crystal & symmetry & case & theory & result \\
\hline
O6SSrW & P3 & - & DFT (PBEsol) & bulk elastic modulus 49 GPa \\
OS5SrTa2 & Cm & uniaxial [001] strain of -1% & DFT (PBEsol) & strain energy 0.195 meV per atom; uniaxial stress (+ tensile, − compressive) -0.260 GPa \\
AgCuY2 & P4/mmm & - & DFT (r2SCAN) & theoretical density 6.471 g/cc; average distance from each atom to its closest neighbor 3.076 Å; lattice constant a 5.019 Å; unit cell dimension c 3.558 Å; ⟨d⟩ from the Ag site to its 8 NNs 3.076 Å \\
Ir2CdGa & P4/mmm & - & hybrid DFT (HSE06) & volume per atom 15.1 Å3/atom \\